[r2SCAN] tetragonal Ga3 La2 Pt4 Sc1 [P-4m2], neutral antisite Sc on the Pt sublattice (site 2 of 3), 30-atom cell: mean outward shift of the defect site's first shell of neighbours = 0.155 Å, largest shift of a host atom = 0.203 Å
[r2SCAN] rhombohedral Ir1 Ni1 Sr2 [R3m], neutral Sr vacancy (site 2 of 2), 28-atom cell: mean outward shift of the defect site's first shell of neighbours = -0.007 Å, largest shift of a host atom = 0.040 Å
[r2SCAN] tetragonal Ag1 In4 Ni1 [P4/mmm], neutral Ag vacancy, 24-atom cell: mean outward shift of the defect site's first shell of neighbours = -0.108 Å, largest shift of a host atom = 0.110 Å
[r2SCAN] cubic Al1 Mn2 Ti1 [Fm-3m], neutral antisite Mn on the Ti sublattice, 32-atom cell (remark: doubtful): mean outward shift of the defect site's first shell of neighbours = -0.044 Å, largest shift of a host atom = 0.044 Å
[r2SCAN+rVV10] trigonal Mo3 Se7 Ta1 Te1 [P3m1], neutral antisite Te on the Mo sublattice (site 2 of 3), 36-atom cell: mean outward shift of the defect site's first shell of neighbours = 0.219 Å, largest shift of a host atom = 0.278 Å
[r2SCAN] trigonal Ge7 Hf10 [P-31m], neutral Ge vacancy (12-fold site), 34-atom cell: mean outward shift of the defect site's first shell of neighbours = -0.005 Å, largest shift of a host atom = 0.125 Å
[HSE06+D3] monoclinic Hf1 S2 Se2 Zr1 [P2₁/m], neutral antisite Zr on the Hf sublattice, 24-atom cell: mean outward shift of the defect site's first shell of neighbours = 0.018 Å, largest shift of a host atom = 0.024 Å
[PBEsol] PtPdNi2 [P4/mmm], neutral Ni vacancy, 32-atom cell: mean outward shift of the defect site's first shell of neighbours = -0.019 Å, largest shift of a host atom = 0.067 Å
[r2SCAN] cubic Cr2 Mg1 Te4 [Fd-3m], neutral Cr vacancy, 28-atom cell: mean outward shift of the defect site's first shell of neighbours = 0.102 Å, largest shift of a host atom = 0.134 Å
[r2SCAN] tetragonal Mo1 Nb1 W6 [P4/mmm], neutral antisite Mo on the Nb sublattice, 32-atom cell: mean outward shift of the defect site's first shell of neighbours = -0.018 Å, largest shift of a host atom = 0.018 Å
[r2SCAN] rhombohedral Cr3 Ga1 Se8 Zn2 [R-3m], neutral Se vacancy (next to 2 Cr, 1 Ga and 1 Zn), 28-atom cell (remark: not the ground state): mean outward shift of the defect site's first shell of neighbours = 0.317 Å, largest shift of a host atom = 0.770 Å
[r2SCAN] Al4Hf2ZrC6 [R3m], neutral C vacancy (site 1 of 6), 52-atom cell: mean outward shift of the defect site's first shell of neighbours = 0.077 Å, largest shift of a host atom = 0.078 Å